1. Hg8Cd3VTe12 (P1): r2SCAN+rVV10 compression modulus 41 GPa
2. Mg24CdZn4Ni3O32 (I4/mmm): r2SCAN+U (remark: the magnetic order is undecided) largest atomic magnetic moment 1.65 Bohr magnetons, saturation magnetic polarisation J_s 0.04 T, energy of the lowest non-ferromagnetic order relative to the ferromagnetic state -65 meV per magnetic atom
3. UNi2Sn (Fm-3m): r2SCAN meta-GGA E_form -0.3 eV/atom
4. Hf2TiC3 (P-3m1), C_i: r2SCAN meta-GGA change in total magnetic moment of the cell on adding one C atom 0.00 Bohr magnetons
5. Y4As3S (I4/mmm): r2SCAN meta-GGA calculated density 5.34 g/cm³, energy relative to competing phases 0 meV/atom, E_coh 5.48 eV/atom, N(E_F) 0.21 per eV per atom
6. Ru4Rh3 (P6_3/m): r2SCAN meta-GGA calculated density 12.45 g/cm³, energy relative to competing phases 11 meV/atom, E_coh 5.93 eV/atom, N(E_F) 0.82 per eV per atom
7. Sc8CS4 (R-3m): r2SCAN meta-GGA E_form -1.4 eV/atom
8. Sr2HfO4 (P4_2/ncm), Sn_Hf: the study of a defect (r2SCAN, along one configuration coordinate) FWHM of the defect emission band at 300 K 0.68 eV, Huang–Rhys parameter S of the defect center 29.1